Zn2AsBr in P3m1 / LDA / atomic volume 24 Å³/atom
Ge2SbGaTe5 in #156, P3m1 order with 10% unlike pairs / LDA / atomic volume 27 Å³/atom
ordered Sn0.2Si0.8C in #160 / LDA / electron band mass 0.35 mₑ
GeSb2S2Te2, 2D slab, +1.6% biaxial strain in its plane / LDA / lowest optical phonon frequency at Γ (imaginary shown as negative) 41.30 cm-1
WTiO4 in #65 / PBE / D(E) averaged from about 0.2 eV below to about 0.2 eV above EF 0.588 states/eV per atom
TaNbO5 in #25 / r2SCAN / mh* (harmonic average over directions) 1.992 mₑ
AgP2 in P21/c, -2% biaxial strain in the (001) plane / HSE06@PBE / theoretical bandgap 1.5 eV
Mg2PBr, 2D slab / PBEsol (remark: without LO-TO splitting) / maximum zone-center phonon frequency (no LO-TO splitting) 425 cm-1
Li2MoO4 in #227 / r2SCAN / electron band mass 2.38 mₑ
CoCu2 in #139, +1% biaxial strain in the (110) plane / MACE-MPA-0 (machine-learned potential) / atomic volume 12 Å³/atom
ZrTiN2Cl2 in #25 / r2SCAN+rVV10 (remark: doubtful) / mh* (harmonic average over directions) 0.529 mₑ
Heusler MnCo2Si, at 7.5 GPa / PBEsol / D(E) averaged from about 0.2 eV below to about 0.2 eV above EF 0.297 states/eV per atom / Fermi velocity averaged over the Fermi surface 5.230 10⁵ m/s / spin polarization near the Fermi level 93.29 % / largest atomic spin magnetic moment 2.906 μ_B / polarization-averaged intraband plasma energy 4.761 eV / ρ × λ (directional average) 12.52 10⁻¹⁶ Ω m²; vs lab value: MnCo2Si (L21, Fm-3m) at ambient pressure: ordered moment 3.6 μB (for Mn)